Simulation summary

With HSE06 on r2SCAN geometries, we obtain for an In atom (bonded to 6 O; 3.51 Å from the defect) at an O vacancy holding two H (charge 0; as two H on metals; the missing O was bonded to 4 In; nearest metals In at 1.9 Å, In at 2.2 Å, In at 2.4 Å, In at 2.4 Å and Ga at 3.4 Å) in amorphous indium gallium zinc oxide with an atomic ratio of In:Ga:Zn = 3:1:2 (remark: such values missed their lab check, which had only other elements; a learned potential made the glass) a quadrupole coupling constant C_Q of ¹¹⁵In of -261 MHz.
Calculations on Gd on Ga's site in wurtzite GaN in P63mc (neutral, 1e20 defects/cm³) with HSE06 (partly with r2SCAN force constants) + T-matrix and Boltzmann transport (remark: the same calculation in r2SCAN missed its lab check; from a small supercell, whose images affect the defect strongly) yield a mean phonon-defect scattering rate at 1 THz (mass perturbation only) of 0.075 ns⁻¹, a mean phonon-defect scattering rate at 1.5 THz (mass perturbation only) of 0.45 ns⁻¹, a mean phonon-defect scattering rate at 2 THz (mass perturbation only) of 1.8 ns⁻¹, a mean phonon-defect scattering rate at 3 THz (mass perturbation only) of 25 ns⁻¹, a mean phonon-defect scattering rate at 4 THz (mass perturbation only) of 94 ns⁻¹ and a mean phonon-defect scattering rate at 6 THz (mass perturbation only) of 30 ns⁻¹.
With RPBE//rev-vdW-DF2, we obtain for *SiF₃I → *SiF₂I + *F on CoSi₂(111) (Si-terminated) (remark: a lower path, on which other bonds change too, may exist) a transition-state level on the energy profile, with the gas-phase reactant as zero of 1.50 eV.
Calculations on Se on the O site in InGaZnO₄ in P2/m (Ga and Zn ordered in rows, charge +3, spin 1/2, on the O site with 1 Ga and 3 In at a mean 2.15 Å, about C1 symmetry, nucleus: In with 5 O at 2.08 to 2.25 Å and 1 Se at 2.89 Å, 2.89 Å from the atom with the most spin) with HSE06 hybrid DFT (remark: this charge is never the stable one; the isotropic part lacks core polarization) yield a smallest-magnitude principal component of the indium-115 hyperfine interaction of 22.1 MHz, a principal ¹¹⁵In hyperfine coupling constant of intermediate magnitude of 22.7 MHz and a ¹¹⁵In hyperfine A-tensor eigenvalue with the largest absolute value of 30.7 MHz.
With rev-vdW-DF2, we obtain for Ru(chd)(CO)2 adsorbed on Ru(0001) (chd: 1,3-cyclohexadiene) a d_min(Ru_ads-Ru_surf) of 2.57 angstrom, a shortest interfacial C–Ru bond, adsorbate C to surface Ru of 2.09 angstrom, a shortest interfacial O–Ru bond, adsorbate O to surface Ru of 2.17 angstrom, a d_max(Ru-C) within the adsorbate of 2.31 angstrom, a longest C–C bond in the adsorbed species of 1.54 angstrom and a d_max(C-O) within the adsorbate of 1.26 angstrom.
Calculations on gaseous CF2CO (10 Pa in 100 Pa of N2) with unimolecular rate theory on PBE0-D3(BJ) (remark: the same calculation in ωB97M-V missed its lab check on main-group rates; faster routes may be missing) yield a log10(k_max / s⁻¹) for total one-step unimolecular decomposition at 100 °C, with k_max an upper bound of 2.7, a log10(k_max / s⁻¹) for total one-step unimolecular decomposition at 200 °C, with k_max an upper bound of 4.1, a log10(k_max / s⁻¹) for total one-step unimolecular decomposition at 300 °C, with k_max an upper bound of 4.9 and a log10(k_max / s⁻¹) for total one-step unimolecular decomposition at 400 °C, with k_max an upper bound of 5.4.
Calculations on the reaction P-O + NH3 → P-NH2 + H-O of one molecule with one P-O bond in BPSG with an atomic ratio B:P:Si = 3:2:14 (modeled as Si₂₈B₆P₄O₇₅) (at one 1.58 Å bond picked for a low transition state and for a low product, with the attacked P bonded to 4 O, and the leaving O to 1 P and 1 Si at an angle of 122° to the bond) with transition-state theory on r2SCAN+rVV10 (remark: not checked against measurements; the glass is a bond-switching model; other bonds change too; may be several orders of magnitude too high; includes the molecule's move from another atom, where it may react more easily; no tunnelling or back reaction) yield an intrinsic rate constant at 25 °C with the molecule in place at the bond (log10 of the value in s⁻¹) of -18.8.
With LC-ωPBE-D3(BJ)/SMD//B3LYP-D4, we obtain for the formation of In(OH)₂(NH₂)(H₂O) and InF(OH)₂(H₂O) from H₂O and In(OH)₂(NHInF(OH)(H₂O))(H₂O) in aqueous solution (undissociated molecules at 1 mol/L in pure water, no explicit solvent) (remark: checked against only a few measurements) a ΔG_rxn at 25 °C of 9.4 kJ/mol.
Calculations on one Al atom on free-standing graphene with a trivacancy with r2SCAN+rVV10 (remark: this method missed its lab check) yield a maximum binding energy over all sites, relative to the free atom (positive = bound) of 6.39 eV, an energy of the transition state for crossing the sheet, with the free atom as zero of -6.29 eV, a lowest-energy-site energy with respect to bulk aluminum of -2.65 eV, a formation energy of the pass-through transition state, referenced to bulk Al of -2.56 eV, an energy change from an adatom on the pristine sheet to the most stable site of -5.31 eV and a relative energy of the pass-through transition state (zero: adatom on pristine sheet) of -5.22 eV.
Calculations on an O atom (bonded to 1 Ga and 2 Zn; 3.65 Å from the defect) at interstitial H (charge -1; as a hydroxyl; nearest metals Ga at 2.4 Å, In at 2.7 Å, In at 2.8 Å, Zn at 3.0 Å and In at 3.0 Å) in amorphous In-Ga-Zn oxide (In:Ga:Zn = 1:1:2) with r2SCAN meta-GGA (remark: not checked against measurements; a learned potential made the glass; it may ionize in a larger cell; metals trap two of the electrons, and in HSE06 such forms are almost never as stable as charge +1; includes a lasting rearrangement of the glass; without the cell's charged background, about 0.2 eV higher per unit of positive charge; with the core hole its sign may differ) yield an initial-state ΔBE(O 1s) vs. the O mean in the defect-free film of 0.03 eV and an O 1s binding energy shift in the initial-state approximation, relative to the same atom without the defect of 0.15 eV.
Calculations on the exchange of a host Ru atom with a neighboring Ru vacancy in RuSi in Pm3̄m (2.91 Å jump with fractional vector 1, 0, 0) with DFT (PBEsol) (remark: not checked against measurements) yield a migration energy E_m of 4.01 eV.
With r2SCAN+rVV10//rev-vdW-DF2, we obtain for SiHOH adsorbed on Si-terminated tetragonal MoSi2(112) (remark: the same calculation in rev-vdW-DF2 missed its lab check) a ΔE_f (vs. H₂O(g), SiH₄(g), H₂(g)) of -1.44 eV.